Calculated properties

Crystal	Space group	System	Functional	Remark	Calculated energy gap of the photodiode's absorbing layer [eV]
Cs₂WSe₄	Pnma	-	HSE06, with r2SCAN's spin-orbit correction	-	2.23
CsErO₂	P6₃/mmc	wavelength: 193, thickness: 1000, diameter: 30, bias: 2, gap: HSE06, bands: semilocal	HSE06, without spin-orbit coupling	4f levels left out	4.16